Simulation summary

GGA-PBE predicts that TaHf2VC2 (Cm) has a ⟨dNN⟩ (Hf site, 3-fold coordination) of 2.279 Å.